Compound  System  Theory  Remark  Electric quadrupole coupling constant C_Q of the O-17 nucleus [MHz]  EFG asymmetry parameter η
amorphous InGaZnO4 (cooled at 270 K/ps)  O atom (bonded to 1 In, 1 Ga and 1 Zn; to 1 In, 1 Ga and 2 Zn without the defect; 3.13 Å from the defect) at interstitial H (charge -1; as a hydroxyl; nearest metals Zn at 2.5 Å, Ga at 2.6 Å, Zn at 2.6 Å, Ga at 2.8 Å and In at 2.8 Å)  r2SCAN  such values missed their lab check; a learned potential made the glass; it may ionize in a larger cell; metals trap two of the electrons, and in HSE06 such forms are almost never as stable as charge +1  4.39  0.46